Simulation summary

Sn on Si's site next to interstitial N in diamond cubic Si (Fd-3m) was studied in HSE (remark: shallow levels aren't counted), where its most positive stable charge state equals 1 e and its minimum stable defect charge q equals -1 e. Within HSE, W on Hf's site in monoclinic HfO2 (P21/c) (remark: shallow levels aren't counted) is found to have a most positive stable charge state of 2 e. An Y atom occupying a Ti lattice site in anatase titania (I41/amd) was studied in HSE (remark: the host may rearrange around Y_Ti(+1); shallow levels aren't counted), where its most positive stable charge state equals 1 e. Within HSE, the H-Ti pair (H_i–Ti_Al) in aluminum nitride (AlN) (remark: shallow levels aren't counted) is found to have a most positive stable charge state of 2 e and a minimum stable defect charge q of -2 e.